Simulation summary

PBE0@PBE gives Ca4HfN4 (P-1) (+1% biaxial strain in the (100) plane) a calculated direct gap E_g,dir of 3.025 eV.
DFT-PBE gives BaSrTa2O6 (P4/mmm) a ΔE_f of -2.88 eV/atom.
DFT-r2SCAN predicts that tetragonal CuScO2 (P4/mmm) has an electronic density of states near the Fermi level (within about 0.2 eV) of 0.304 states/eV per atom and an average Fermi velocity of 5.081 10⁵ m/s.
DFT-PBE predicts that an isolated sheet of Mn2PBiS6 (remark: doubtful) has a work function φ of 5.21 eV.
DFT-PBEsol predicts that cubic MoAu7 (Fm-3m) has a ρ_calc of 17.92 g/cm^3, a mean NN distance of 2.891 Å, a lattice constant a of 8.176 Å and an average of the 12 shortest interatomic distances from the Mo site of 2.891 Å.
DFT-PBEsol predicts that trigonal ordered In0.5Ga0.5Sb (P3m1) (using the InAlSb2 cell parameters) has a compression modulus of 44 GPa.
DFT-PBEsol predicts that GeSi15 (Amm2) has a lattice constant a of 3.861 Å, a length of lattice vector b of 7.722 Å, a cell length c of 21.77 Å, a ρ_calc of 2.527 g/cm^3, a mean NN distance of 2.357 Å and a shortest Si nearest-neighbour distance of 2.351 Å.
SevenNet-l3i5 (machine-learned potential) gives monoclinic HfWMo2N4 (C2/m) a shear modulus (VRH average) of 101.2 GPa, a Young's modulus E in the Hill approximation of 267.1 GPa, a ν_H of 0.320, an aggregate compressional wave velocity V_P of 5.675 km s⁻¹, an aggregate shear-wave velocity V_S of 2.922 km s⁻¹ and a Debye temperature (elastic) of 442.3 K.